monoclinic Sn2GeSiO8 (space group Pm) / PBEsol / mean electron effective mass: 0.24 electron masses